crystal  space group  case  lab value  theory  remark  result
Co2NiGe  Fm-3m  (110) surface, 4.0 Å film  -  GGA-PBEsol  -  mean distance to the nearest neighbour 2.386 Å; distance between the film's outermost nuclei 2.346 Å; shortest distance between two atoms 2.369 Å
BiTeI  P63mc  sheet, 2 layers  -  rVV10  -  hole mass (harmonic mean over directions) 0.871 m_e
AlIn3Sc4N8  Cm, monoclinic  -  -  GGA-PBEsol  -  formation energy -1.10 eV per atom
cubic perovskite PbSnO3  Pm-3m  neutral Pb vacancy, 40-atom cell, from the pure elements  -  PET-OMAD-S (machine-learned potential)  -  formation energy 3.52 eV
zinc blende SnGe  -  (1 1 0) slab, 10.8 Å layer with hydrogen surface passivation  -  PBE+D3(BJ)  -  ionization potential 4.43 eV
CoRh  R-3m, rhombohedral  (10-10) slab, 3.8 Å slab  -  GGA-PBE  -  mean distance to the nearest neighbour 2.470 Å; distance between the film's outermost nuclei 2.797 Å; shortest distance between two atoms 2.369 Å
4H hexagonal Ag  -  (0001) slab, 4.8 Å slab  -  r²SCAN  doubtful  density of states within about 0.2 eV of the Fermi level 0.283 states/eV per atom
Mn2CaTe3  P-3m1, trigonal  neutral Te-site vacancy (VTe) (next to 3 Ca and 3 Mn), supercell of 24 atoms  -  GGA-PBE  not the ground state  density of states within about 0.4 eV of the Fermi level 0.301 states/eV per atom; spin polarisation near the Fermi level -49.03 %; net spin moment of the cell 37.96 μB; largest spin moment on one atom 4.734 μB
BaS2  C2/c, monoclinic  -  -  PBE+D4  -  calculated smallest direct gap 1.570 eV
Nb2O5  Pmmn, orthorhombic  (0 1 0) slab, 6.4 Å slab  Nb2O5 (phase not stated): ionisation energy = 7.79 eV  GGA-PBEsol  -  ionization potential 5.82 eV
CdMn2Si  P4/mmm, tetragonal  -  -  PET-OMat-S (machine-learned potential)  -  shear modulus (Hill average) 28.19 GPa; Young's modulus (Hill average) 78.16 GPa; elastic constant C11 199.1 GPa; elastic constant C12 67.88 GPa; elastic constant C13 98.56 GPa; elastic constant C33 121.8 GPa
NbIrSi  Pnma  (001) surface, 14.5 Å film  -  DFT-LDA  doubtful: it includes the strain energy of another functional's geometry  surface energy 3.41 J/m²
Co2MoB4  -  (001)-oriented film, ~12 Å thick, outermost Co replaced by Fe  -  DFT-LDA  -  calculated band gap 0.00 eV
Sr2RuSnO6  I4/m  -  -  GGA-PBEsol  -  density of states within about 0.4 eV of the Fermi level 0.361 states/eV per atom; spin polarisation near the Fermi level -81.87 %; largest spin moment on one atom 1.050 μB
B-Ta2O5  C2/c, monoclinic  neutral O-site vacancy (VO) (site 1 of 3), Ta-rich limit, 28-atom supercell  -  r²SCAN  -  formation energy 2.44 eV
MoN  -  (11-20)-oriented film, ~9 Å thick, outermost Mo replaced by Nb  -  GGA-PBE  -  density of states within about 0.2 eV of the Fermi level 0.650 states/eV per atom
Pt2Si  I4/mmm  Zn substituting for Si, 1 in 8  -  MACE-MPA-0 (machine-learned potential)  doubtful  substitution energy 1.07 eV
MgZn2O3  Cmc21  neutral Zn-on-Mg antisite, 24-atom cell, from the pure elements  -  r²SCAN+D4  doubtful: it includes the strain energy of another functional's geometry  formation energy 2.60 eV
HfZr2TiO8  Amm2  -  -  PBE+U  -  mean electronic relative permittivity 5.880; long-wavelength refractive index (mean over directions) 2.425
BAlN2  P3m1, trigonal  (11-20) slab, 7.1 Å slab  -  PBE+D3(BJ)  -  electron affinity 2.51 eV
NbTaLiNaO6  R3, rhombohedral  neutral Nb on the Na site (NbNa), supercell of 40 atoms  -  GGA-PBEsol  -  mean outward shift of the defect site's first shell of neighbours -0.206 Å; largest shift of a host atom 0.292 Å
SnMg3Se4  Pm-3m, cubic  -  -  WC  -  density of states within about 0.4 eV of the Fermi level 0.071 states/eV per atom; shear modulus (Hill average) 37.17 GPa; Young's modulus (Hill average) 92.87 GPa; highest zone-centre vibration of the computed cell 176.5 cm⁻¹; Poisson's ratio (Hill average) 0.249; longitudinal speed of sound in a polycrystal 4.896 km/s
VW2Ge2Si4  Fmmm  (010) surface, 15.9 Å film  -  GGA-PBE  -  surface energy 1.94 J/m²
GaScO3  Cm, monoclinic  substitutional Cd impurity at the Sc site (CdSc) (6-fold site), 1 in every 6 substituted  -  GGA-PBE  -  substitution energy 7.40 eV